Calculations on ScPdCuAu in I-4m2 with DFT (r2SCAN) yield a bulk modulus of 145 GPa. Calculations on Al2Ir2FeTi2Mg in P-4m2 with DFT (r2SCAN) yield a nearest neighbours (Ti–Fe) of 2.60 Å, a nearest neighbours (Ti–Ir) of 2.60 Å, a nearest neighbours (Fe–Al) of 2.61 Å, a nearest neighbours (Ir–Al) of 2.61 Å and a nearest neighbours (Mg–Al) of 2.70 Å. Calculations on C14 TiZn2 in P63/mmc with DFT (r2SCAN) (remark: metallic, and in good metals electrons carry most of the heat) yield an electronic thermal conductivity by Wiedemann Franz at 300 K (PBEsol) of 16 W/(m K), a bulk over shear modulus of 1.51, a longitudinal sound speed of 5.76 km/s, a transverse sound speed of 3.42 km/s, a mean sound speed of 3.78 km/s, a Debye temperature of 459 K and a minimum lattice thermal conductivity of 1.2 W/(m K). With DFT (r2SCAN), we obtain for CsHSO4 in P21/m a shear modulus of 7.7 GPa, a Young's modulus of 20.4 GPa, a Poisson ratio of 0.32, a density of 3.37 g/cm³, a hydrostatic bulk modulus of 18.5 GPa and a universal anisotropy index of 2.1. Experimentally, CsHSO4 (P21/c) has a density of 3.352 g/cm³ (289 K). Calculations on PaCs2Se3 in C2/m with r2SCAN+rVV10 yield a nearest neighbours (Pa–Se) of 2.90 Å and a nearest neighbours (Cs–Se) of 3.38 Å. With DFT (r2SCAN), we obtain for Zn4CuLa5 in P4/mmm a magnetic moment of 0.00 μB per atom. With hybrid DFT (HSE06), we obtain for Fe6CuBa7F34 in C2/m a calculated band gap of 4.52 eV. With DFT (r2SCAN), we obtain for Hf3YF15 in P-1 a calculated least direct gap with spin-orbit coupling of 7.31 eV. Calculations on MnCa2O3 in I4/mmm with r2SCAN+U yield a mean spins with what they induce (Mn) of 5 μB. Calculations on AlHf2N in R-3m with DFT (r2SCAN) yield an elastic constant (C11) of 315 GPa, an elastic constant (C12) of 67.4 GPa, an elastic constant (C13) of 103 GPa, an elastic constant (C33) of 263 GPa, an elastic constant (C44) of 91.6 GPa and an elastic constant (C14) of 38.7 GPa. With DFT (r2SCAN), we obtain for MgBaSi in P4/nmm a mean Bader basin volume (Ba) of 31.1 Å³, a mean Bader basin volume (Mg) of 7.5 Å³ and a mean Bader basin volume (Si) of 46.5 Å³. With DFT (r2SCAN), we obtain for Tl3CdNa4 in P-4m2 a wavelength (dip in reflectance) of 440 nm and a reflectance (dip in reflectance) of 66 %.